Formula & Space group & Functional & Remark & net magnetic moment μ [μ_B/atom] \\
\hline
potassium hexachloromanganate(II) & Im-3m, #229 & r2SCAN+U & the magnetic order is undecided & 0.00 \\